Simulation summary

[HSE06@PBE] hexagonal GaN, -1.5% biaxial strain parallel to (0001): calculated direct band gap = 3.302 eV [experiment: unstrained GaN (P63mc): band gap = 3.39 eV (300 K)]
[TASK] zinc-blende ZnSe (F-43m), +2.4% biaxial strain in the (001) plane, other dimensions held: calculated direct band gap = 2.656 eV [experiment: ZnSe (F-43m): band gap = 2.7 eV (p-type)]